Simulation summary

Compound & Symmetry & System & observed & Functional & Remark & Result \\
\hline
CoPd & R-3m & at 9 GPa & CoPd (phase not stated) at ambient pressure: ordered moment = 1.97 μB (for Co, neutron diffraction) & DFT-PBEsol & - & density of states within about 0.2 eV of the Fermi level 1.036 states/eV per atom; mean Fermi velocity 3.714 10⁵ m/s; spin polarisation near the Fermi level -72.66 %; largest spin moment on one atom 1.849 μB; magnetocrystalline anisotropy (positive for an easy axis) 0.133 meV/atom; magnetocrystalline anisotropy per volume (positive for an easy axis) 1.736 MJ/m³ \\
SmIr3B & Pm-3m & - & - & DFT-PBEsol & - & density of states within about 0.2 eV of the Fermi level 2.025 states/eV per atom; spin polarisation near the Fermi level 74.45 %; largest spin moment on one atom 5.133 μB \\
Li$_2$RuO$_3$ & Immm & - & - & BLYP & - & density of states within about 0.2 eV of the Fermi level 0.490 states/eV per atom; spin polarisation near the Fermi level -5.89 %; largest spin moment on one atom 0.905 μB \\
HfAu$_5$Zn$_4$ & P4/mmm & +2% biaxial strain in the (001) plane & - & DFT (r2SCAN) & - & density of states within about 0.2 eV of the Fermi level 0.377 states/eV per atom; mean in-plane stress, positive in tension 1.409 GPa \\
Ca$_2$Ni$_3$PdGe$_2$P$_2$ & C2 & on the lattice of Ca2PdRh3Ge2P2 & - & DFT (LDA) & - & density of states within about 0.2 eV of the Fermi level 0.592 states/eV per atom \\
Co$_2$Ag$_2$Rh$_3$ & Cm & - & - & hybrid DFT (HSE06) & doubtful: the cell isn't fully relaxed & density of states within about 0.2 eV of the Fermi level 0.403 states/eV per atom; spin polarisation near the Fermi level -42.35 %; largest spin moment on one atom 2.326 μB \\
TiPt2S2Se4 & P3m1 & - & - & vdW-DF3-opt1 & - & density of states within about 0.2 eV of the Fermi level 0.254 states/eV per atom \\
PdPt2NiGe2 & P3m1 & +3% uniaxial strain along [1-100], other dimensions held & - & DFT (r2SCAN) & - & density of states within about 0.2 eV of the Fermi level 0.382 states/eV per atom; energy relative to the unstrained cell 9.821 meV/atom; uniaxial stress, positive in tension 6.899 GPa \\